Simulation summary

beta-silicon nitride (P63/m, No. 176), Hf_Si-Si_N pair, charge +3, Cs symmetry, local vibrational mode: the highest of 3 found about its light atoms, mainly a stretch of N-Si by PBEsol at r²SCAN's lattice (remark: further local modes may be missing; may lie within the host's longitudinal optical band) → harmonic frequency ω 1135 1/cm
polar orthorhombic (Pca21) Hf0.5Zr0.5O2 with Y on 6.25% of the cation sites and compensating vacancies on 1.56% of the O sites, fully relaxed, single Hf15Zr15Y2O63 SQS by r²SCAN+rVV10 (remark: not checked against measurements) → Hill average of the bulk modulus, KH 214 GPa, GH 105 GPa
α-cristobalite SiO2(101) surface with 4.9 single silanol groups per nm², N atom (in a molecule with no bond to the surface; bonded to 2 C and Sn; accepting an H bond from O; one of 3 alike) of intact adsorbed Sn(NMe2)4, coverage 0.61 × 10¹⁴ cm⁻² by HSE06 ΔSCF on r²SCAN+rVV10 geometries (remark: its lab check passed, but had no case like this) → BE(N 1s) relative to E_vac of the surface prior to adsorption (single-line experimental calibration) 404.65 eV
gaseous [FeCl3]2 by r²SCAN-D4//PBE0-D3(BJ) (remark: a ground state's spin is unsure) → energy of the undecet relative to the singlet 9.7 kJ/mol
substitutional Bi on the Sn site in freestanding 1T-SnS2 monolayer by HSE06 (remark: such sites, shapes and spins missed their lab check) → total magnetic moment (spin only) in charge state +2 1 μ_B, distance from Bi to the nearest S atom, charge state q = +2 2.64 Å, Bader charge of the Bi atom in charge state +2 1.40 e, total magnetic moment (spin only) in charge state +1 0.0 μ_B, distance from Bi to the nearest S atom, charge state q = +1 2.60 Å, Bader charge of the Bi atom in charge state +1 1.56 e
clean Si(100)-p(2×2) surface with asymmetric dimers, C atom (bonded to 3 H and B; one of 3 alike) of intact adsorbed BMe3, coverage 0.85 × 10¹⁴ cm⁻² by r²SCAN on r²SCAN+rVV10 geometries (remark: at best metastable, as a reacted form is lower) → C Bader charge (ground state) -0.59 e, QTAIM charge of C in the presence of the core hole, including the hole's charge -1.31 e, change in adsorbate Bader electron population from the ground state to the core-hole state (overestimates electron transfer) 0.28, peak-to-peak variation of the initial-state carbon 1s shift among like atoms 0.29 eV
gas-phase dissociative electron attachment e⁻ + Ta(OMe)2 → Ta(OMe)⁻ + OCH3 by B2GP-PLYP-D3(BJ)//ωB97X-D3(BJ) (remark: not checked against measurements; a ground state's spin is unsure) → thermochemical threshold at 0 K 5.41 eV
O vacancy near the SiO2/Si0.75Ge0.25(001) interface, Si0.75Ge0.25 coherently strained to Si, interface 2, depth 2.1 Å into a-SiO2, 2 silicon neighbors by HSE06 (remark: one site in one model; one charge is only metastable; this method missed its lab check; includes rebonding) → mass-weighted displacement ΔQ between charge states +1 and 0 19.6 amu^½ Å
LaF3(0001), reaction La* + F* + Hacnac(g) → La(acnac)* + HF(g) (acnac = 4-iminopent-2-en-2-olate) at a top La atom (originally bonded to 9 F), 1.33 nm² cell by rev-vdW-DF2//r²SCAN+rVV10 (remark: not checked against measurements) → reaction energy of the ligand's uptake 0.34 eV
aqueous [NbOCl(OH)3(H2O)]⁻, distorted octahedral, singlet by ωB97M-V/SMD//B3LYP-D4 with no outer waters → net atomic charge of niobium from intrinsic atomic orbitals 1.75 e, IAO charge q(Cl) of the ligand atom -0.77 e, average IAO charge per hydroxide ligand -0.47 e, IAO partial charge on the oxo oxygen -0.71 e, IAO fragment charge of coordinated H2O 0.16 e, IAO partial charge of the most positively charged hydrogen atom 0.434 e
layer of Cl* adatoms on Si-terminated HfSi(210) (axis convention b < c < a), cell cross-section 1.07 nm^2 by RPBE//rev-vdW-DF2 (remark: not checked against measurements) → average formation energy per adsorbed species at 0.9 per square nanometre, relative to Cl2 in the gas phase -2.36 eV, average formation energy per adsorbed species at 3.7 per square nanometre, relative to Cl2 in the gas phase -2.27 eV, average formation energy per adsorbed species at 5.6 per square nanometre, relative to Cl2 in the gas phase -1.98 eV, average formation energy per adsorbed species at 7.5 per square nanometre, relative to Cl2 in the gas phase -1.76 eV
gallium nitride (GaN), K_Ga, M_tot = 1 μ_B at q = -1, M_tot = 0 μ_B at q = -2 by HISS → mass-weighted displacement ΔQ between charge states -1 and -2 2.16 amu^½ Å, ΔR_max between charge states -1 and -2 0.17 Å
amorphous InGaZnO4, Zn atom (bonded to 4 O; to 5 O without the defect; 2.26 Å from the defect) at an O vacancy holding one H (charge +1; as H on metal; the missing O was bonded to 2 In and 1 Zn; nearest metals In at 2.1 Å, In at 2.1 Å, Zn at 2.3 Å, Ga at 2.9 Å and Zn at 3.1 Å) by r2SCAN (remark: not checked against measurements; a learned potential made the glass; the structure isn't a minimum in HSE06; without the cell's charged background, about 0.2 eV higher per unit of positive charge; with the core hole its sign may differ) → initial-state zinc 1s core-electron binding energy minus its mean value in the film without defects -0.03 eV, initial-state zinc 1s core-electron binding energy minus that of the same atom without the defect 0.47 eV
chain-C6 adsorbed on Al-terminated RuAl(100), chain-C6: a chain of bare carbon atoms by rev-vdW-DF2 → nearest surface Al distance from adsorbate C 2.02 Å, maximum C-C bond length within the adsorbate 1.33 Å
indium zinc oxide (amorphous, 1 In per 3 Zn), O atom (bonded to 1 In and 3 Zn at 1.97 to 2.16 Å) (the higher in coupling of 2 such), quenched structure 3, no defects by r²SCAN with semicore states (remark: such values missed their lab check; a learned potential made the glass) → ¹⁷O quadrupolar coupling constant C_Q -1.21 MHz
3C-silicon carbide, Be_C, charge state +4, off-site Be (interstitial–vacancy-like), free-carrier scattering neglected, defect concentration 1×10²⁰ cm⁻³ by HSE06 (partly with r²SCAN force constants) + T-matrix and Boltzmann transport (remark: the same calculation in r2SCAN missed its lab check on dopants that give free carriers; may not be converged in the phonon mesh; from a small supercell, whose images affect the defect strongly) → lattice thermal conductivity at 300 K with defect scattering from the mass difference only 537 W/(m·K)
amorphous In-Ga-Zn oxide (In:Ga:Zn = 2:1:1), O atom (bonded to 2 In, 1 Ga and 1 Zn; to 3 In and 1 Ga without the defect; 2.55 Å from the defect) at interstitial H (charge -1; as H on metal; nearest metals Zn at 1.6 Å, Zn at 1.7 Å, In at 2.6 Å, Ga at 2.9 Å and Zn at 3.2 Å) by HSE06 on r²SCAN geometries (remark: such values missed their lab check; a learned potential made the glass; usually not the lowest form at this charge; includes a lasting rearrangement of the glass; the sign means little, as η is near 1) → ¹⁷O quadrupolar coupling constant C_Q 1.87 MHz
EtSH adsorbed on bare θ-TaN(0001), ending in Ta, coverage 1.12 per nm², intact by vdW-DF2 (remark: the same calculation in r2SCAN+rVV10 missed its lab check; the surface is metastable, as it has a lower form; at best metastable, as a reacted form is lower in r2SCAN+rVV10) → adsorbate binding energy Eb (more negative = stronger binding) -1.45 eV
NbC (Fm-3m), dissolved Ru, rich limits set by the pure elements or spontaneous vacancies, ignoring other compounds by optB86b-vdW on r²SCAN geometries (remark: the same calculation in r2SCAN missed its lab check; this route is in doubt) → equilibrium Ea for Nb-vacancy-assisted diffusion from the ground-state site, Nb-rich 7.73 eV, activation energy for C-vacancy-mediated diffusion at equilibrium under Nb-rich conditions, referenced to the most stable site 5.09 eV, activation energy for Nb-vacancy-mediated diffusion at equilibrium under C-rich conditions, referenced to the most stable site 7.61 eV, equilibrium Ea for C-vacancy-assisted diffusion from the ground-state site, C-rich 5.47 eV
indium gallium oxide (amorphous, 2 In per 1 Ga), In atom (bonded to 6 O at 2.08 to 2.42 Å), quenched structure 1, no defects by r2SCAN (remark: such values missed their lab check, which had only other elements; a learned potential made the glass) → ¹¹⁵In nuclear quadrupole coupling constant (C_Q) 336 MHz, asymmetry ηQ of the quadrupole coupling tensor 0.17
reaction Ru(acac)3(g) + 8 O3(g) → Ru(s) + 15 CO2(g) + 21/2 H2(g), acac: acetylacetonate by ωB97M-V with measured sublimation enthalpies (remark: this method missed its lab check) → enthalpy change of the reaction at 298 K -63.80 eV
amorphous HfO2 with 6.7 OH per 100 Å² of surface, reaction O-H* + Hf(NEtMe)4 → O-Hf(NEtMe)3* + HNEtMe (Hf(NEtMe)4 = tetrakis(ethylmethylamido)hafnium) at a full inhibitor layer of trimethoxy(propyl)silane (bound by Si(nPr)(OMe)3 + H* → SiC5H13O2* + CH4O; 2.5 per nm²), less one molecule per cell,, A = 1.19 nm², P = 10 Pa by transition-state theory on HSE06-D3(BJ)//r²SCAN+rVV10 (remark: not checked against measurements; one patch of a glass that a learned potential made; with estimated vibrations) → log10(k_−1/s⁻¹) for the reverse step at 250 °C 2.7, log10 γ (γ = reaction probability per collision) at 250 °C -14.2
cleavage by aqueous HF of the Ti–N bond in a Ti(OH)3-NH2 cluster modeling the oxidized surface of titanium nitride, pathway with the entering group first bound to the metal, at 1 M etchant with 3 more explicit waters by ωB97M-V/C-PCM//B3LYP-D4 (remark: this method missed its lab check; includes the metal's uptake of water; the metal may hold too few waters) → G(reactant complex) − G(separated reactants) at 25 °C -19.6 kJ/mol, Gibbs free energy change at 25 °C from the separated reactants to transition state 1 (Ti-F bond-forming step) 3.0 kJ/mol, free energy at 25 °C of the intermediate with the bond unbroken and a new non-aqua ligand on the metal centre, relative to the isolated reactants -54.0 kJ/mol, ΔG‡(TS2) with respect to the separated reactants for Ti–N bond scission at 25 °C -24.8 kJ/mol, ΔG(separated reactants → product complex) at 25 °C -50.8 kJ/mol
Ca-doped monoclinic Hf0.5Zr0.5O2 (P21/c) with Ca on 3.12% of cation sites and charge-compensating vacancies on 1.56% of O sites, in-plane lattice fixed to the polar phase's (001) plane at +1% biaxial strain, most stable orientation of this phase, one Zr16Hf15CaO63 special quasirandom structure by r²SCAN+rVV10 → average Born effective charge of Ca 2.53 e, average Born effective charge of Hf 5.15 e, average Born effective charge of Zr 5.22 e, average Born effective charge of O -2.59 e